## rhombohedral Li3WO3F3 (space group No. 146)
HSE06 results
theoretical band gap: 6.4 eV

## cadmoselite (CdSe), at a pressure of 1 GPa
WC results
theoretical band gap: 0.5 eV
experiment: CdSe (hexagonal, P63mc) at ambient pressure: band gap = 1.74 eV